Simulation summary

| formula | system | functional | remark | result |
|---|---|---|---|---|
| an O vacancy near the interface of HfO2/SiO2 on Si(001) (model 2) | 3.7 Å into the amorphous HfO2 from interface 3, the second interface of SiO2 with HfO2, at a site bonded to 3 Hf | DFT-HSE06 | one site in one model; one charge is only metastable; a lower structure may be missing; this method missed its lab check | transition level above valence band of Si (+2/+1) 1.19 eV; transition level below conduction band of Si (+2/+1) -0.06 eV; transition level above valence band of amorphous HfO2 (+2/+1) 4.20 eV; transition level below conduction band of amorphous HfO2 (+2/+1) 1.35 eV; transition level above valence band of amorphous SiO2 (+2/+1) 4.77 eV; transition level below conduction band of amorphous SiO2 (+2/+1) 2.70 eV |
| near-interface Si vacancy at SiO2 on Si(001) (model 2) | d_int = 2.7 Å (in Si, from interface #1) | DFT-r2SCAN | one site in one model; includes a wider rearrangement of the stack; the same calculation in HSE06 missed its lab check | transition level above valence band of Si (0/-1) 0.36 eV |